Computed values

Calculations on Sn2Co3Zr2 (#115) with r²SCAN yield a formation energy of -0.4 eV/atom.